Formula & System & Theory & Remark & Isotropic component of the ¹⁷O hyperfine tensor [MHz] & ¹⁷O hyperfine principal value (smallest in magnitude) [MHz] & Principal value of A(¹⁷O) with the second-largest magnitude [MHz] & Principal ¹⁷O HFCC (largest in magnitude) [MHz] \\
\hline
amorphous InGaZnO4 & O atom (neighbours Ga at 1.78 Å (which has 3 O), Zn at 1.94 Å (5 O), Zn at 2.05 Å (6 O); 2.83 Å from the defect) at an O vacancy (charge +1; the missing O was bonded to 1 In, 1 Ga and 2 Zn; nearest metals Ga at 1.9 Å, Zn at 2.2 Å, Zn at 2.3 Å, In at 2.5 Å and Zn at 3.3 Å) & HSE06 on r²SCAN geometries & not checked against measurements; a learned potential made the glass; it may ionize in a larger cell; this form is never the stable one in HSE06 & -45.7 & -35.4 & -35.9 & -65.9 \\
amorphous-phase Ga₂O₃ & O atom (neighbours Ga at 1.85 Å (which has 4 O), Ga at 1.86 Å (5 O), Ga at 2.11 Å (6 O); 2.23 Å from the defect) at an O vacancy (charge +1; the missing O was bonded to 4 Ga; nearest metals Ga at 1.7 Å, Ga at 2.1 Å, Ga at 2.2 Å, Ga at 2.3 Å and Ga at 3.3 Å) & HSE06 on r²SCAN geometries & not checked against measurements; a learned potential made the glass; this form is never the stable one in HSE06 & -68.8 & -57.2 & -57.9 & -91.4 \\
non-crystalline In–Ga–Zn oxide with [In]:[Ga]:[Zn] = 1:1:2 & O atom (neighbours Ga at 1.88 Å (which has 4 O), Zn at 2.06 Å (4 O), In at 2.11 Å (5 O); 2.51 Å from the defect) at an O vacancy holding two H (charge +1; as two H on metals; the missing O was bonded to 1 Ga and 2 Zn; nearest metals Ga at 1.9 Å, Zn at 2.0 Å, Zn at 2.2 Å, Zn at 3.2 Å and Ga at 3.3 Å) & LAK on r²SCAN geometries & a learned potential made the glass; the structure isn't a minimum in HSE06; this form is never the stable one in HSE06 & -13.1 & 0.0 & 0.4 & -39.7 \\
amorphous oxide of Ga and Zn in the atomic ratio 1:1 & O atom (neighbours Ga at 1.90 Å (which has 3 O), Zn at 1.93 Å (3 O), Zn at 2.03 Å (4 O), Zn at 2.22 Å (6 O); 2.54 Å from the defect) at an O vacancy (charge +1; the missing O was bonded to 2 Ga and 2 Zn; nearest metals Ga at 1.8 Å, Ga at 1.8 Å, Zn at 2.3 Å, Zn at 2.4 Å and Zn at 3.5 Å) & LAK on r²SCAN geometries & not checked against measurements; a learned potential made the glass; this form is never the stable one in HSE06 & -80.0 & -64.0 & -64.0 & -111 \\